Simulation summary

Within an optimally tuned hybrid, CO2 (R-3c) is found to have a computed band gap of 11.71 eV.
Within r2SCAN meta-GGA, the Hf4NiIr (332) surface (I422) is found to have a surface energy of 2.04 J/m².
Within RPBE, Zr10ReSb5 (I422) (remark: −2.86 eV on another face) is found to have an Ead of N using RPBE of -2.34 eV.
Within r2SCAN meta-GGA, the Mg2InSbO6 (0001) surface (R3) is found to have a surface energy of 1.44 J/m².
Within HSE06, as a correction to r²SCAN+rVV10, the (010) surface of SiTe (Cmc21) is found to have a HSE06 ionisation potential (IP) for the lowest-energy facet of 4.90 eV and an electron affinity χ calculated with HSE06 of 3.90 eV.
Within DFT (PBEsol), Sc5GeTe4 (I4/m) is found to have a bulk modulus B of 70 GPa.
Ga2(SO4)(TeO3)(OH)2 (P2_1/m) was studied in r²SCAN+D4, where its computed band gap equals 4.97 eV.
Within r2SCAN meta-GGA, CuP (F-43m) is found to have a magnetization M of 0.00 μ_B/atom.
Zr2NbC3 (P-3m1) was studied in r2SCAN meta-GGA, where its weighted surface energy of the Wulff shape equals 1.568 J/m², its relative area of the most exposed facet family in the Wulff construction equals 100 %, its degree of flatness of the equilibrium particle shape equals 1, its elongation of the Wulff shape equals 1, its sphericity of the Wulff shape equals 0.81 and its nanoparticle formation energy (size 5 nm) equals -0.716 eV atom⁻¹.
Within r2SCAN meta-GGA, Ba2LaPaO6 (Fm-3m) is found to have a heat of formation of -3.49 eV atom⁻¹.
Hf5Ge3 (P6_3/mcm) was studied in r2SCAN meta-GGA, where its heat of formation equals -0.75 eV atom⁻¹.
Zr8Ge7MoO32 (I-4) was studied in r2SCAN meta-GGA, where its shear modulus μ equals 70 GPa and its Young's modulus equals 191 GPa.
Within an optimally tuned hybrid, C2F6 (C2/m) is found to have a computed band gap of 14.92 eV.
Within r2SCAN meta-GGA, the Mg2Pd5Sn (100) surface (Pbam) is found to have a surface energy of 1.46 J/m².
Within evGW0, ZnGa2O4 spinel is found to have a computed band gap of 5.30 eV.
Within r2SCAN meta-GGA, the (110) surface of BaV2O6 (C222) (remark: perhaps lowered by a distortion) is found to have a surface energy of 0.61 J/m².
BiInO4 (Cmmm) was studied in r2SCAN meta-GGA, where its heat of formation equals -1.30 eV atom⁻¹.
Within r2SCAN meta-GGA, the (001) surface of V20GaSi4C7 (Cmm2) is found to have a surface energy of 2.69 J/m².
Within RPBE against the same mixture relaxed again, Pd5Sn2 (Ibam) (compare: mixture) is found to have a ΔE_RPBE vs. competing-phase mixture of 18 meV per atom.
Within r²SCAN+rVV10, La5TcSn2 (Ibam) is found to have a ρ of 6.87 g cm⁻³, a decomposition energy (negative if stable) of 50 meV per atom, a cohesive energy (E_coh) of 4.91 eV atom⁻¹ and a density of states at the Fermi level of 0.55 per eV per atom.
Cd5TeSe4 (P3m1) was studied in r²SCAN+rVV10, where its bulk modulus B equals 51 GPa.
lime (CaO) was studied in r²SCAN, without spin-orbit coupling, at 300 K, where its electron effective mass for density of states calculations equals 1.34 m_e and its DOS effective mass md* for holes equals 3.45 m_e.
ZnSnSb2 (I-42d) was studied in HSE06 hybrid DFT, where its heat of formation equals -0.12 eV atom⁻¹.
Ge2SeS (P21/m) was studied in G0W0 with the Wannier-Mott model (from r²SCAN), where its G0W0-BSE energy of the first direct exciton equals 1.70 eV.